Computed values

trigonal K2AgVCl6 (P-3m1, trigonal) by GGA-PBEsol => formation energy -1.41 eV/atom